DFT results

* Li2F in P-3m1: SCAN density of states within about 0.4 eV of the Fermi level 0.122 states/eV per atom
* ordered Sn0.5Si0.5O2 in F-43m: DFT (LDA) mean electron mass 0.54 m_e
* Ni4SiGe3 in Pm: DFT-PBE volume 13 Å³/atom
* bulk Janus 3R-MoSSe: PET-MAD-S 1.6+D3(BJ) (machine-learned potential) energy of formation -0.9 eV/atom
* CuAu-ordered silver indium disulfide: DFT (LDA) energy of formation -0.5 eV/atom
* La4BiSbO4 in P4/nmm, 2/2 superlattice: MS2 (remark: doubtful: it includes the strain energy of another functional's geometry) energy of formation -2.8 eV/atom
* InGa2PSb2 in P3m1: DFT-PBEsol density 5.326 g/cm³, mean distance to the nearest neighbour 2.531 Å, lattice constant a 4.271 Å, lattice constant c 10.43 Å, mean distance from P to its 4 nearest neighbours 2.531 Å
* ordered MoSTe0.5Se0.5 in R3m, 1/1 superlattice: DFT (LDA) hole mass (harmonic mean over directions) 0.880 m_e, shear modulus (Hill average) 40.20 GPa, Young's modulus (Hill average) 99.06 GPa, elastic constant C11 207.7 GPa, elastic constant C12 52.87 GPa, elastic constant C13 20.84 GPa
* cobalt ditelluride, two-dimensional structure, two monolayers in the same orientation, tellurium above tellurium: rev-vdW-DF2 lattice constant a 3.731 Å, mean distance to the nearest neighbour 2.533 Å, height between the outermost atoms 8.733 Å, spacing of the two layers' centres 6.011 Å
* MgSiS3, two-dimensional structure, parallel-stacked bilayer, S on top of Si: DFT (LDA) density of states within about 0.2 eV of the Fermi level 0.322 states/eV per atom
* titanium(IV) selenide, two-dimensional structure, bilayer, 180° twist, Se on top of Ti: PBE+D3(BJ) binding energy of the two layers 0.466 J/m²
* zirconium disulphide, two-dimensional structure: HSEsol theoretical band gap 1.9 eV
* indium(II) selenide, two-dimensional structure, 2L, θ = 180°, Se atop Se: optB86b-vdW binding energy of the two layers 0.193 J/m²
* tungsten digermanide in I4/mmm: SevenNet-0 (machine-learned potential) energy of formation 0.0 eV/atom
* TiGaAl2As4 in P-4m2: PET-OMat-S (machine-learned potential) bulk modulus 62 GPa
* HfVRe in Imma: MS2 density of states within about 0.4 eV of the Fermi level 0.571 states/eV per atom